{"formula": "ordered In0.5Ga0.5S", "sg": "P21/m", "case": "biaxially strained by +1.6% in the (010) plane", "xc": "DFT-HSE06", "theoretical energy band gap [eV]": 1.59}
{"formula": "rutile VO2", "sg": "P42/mnm", "xc": "mBEEF", "theoretical energy band gap [eV]": 0.00, "lab value": "VO2 (phase not stated): band gap 0.61 eV (semiconducting phase, from analysis of transport data, electrical measurements)"}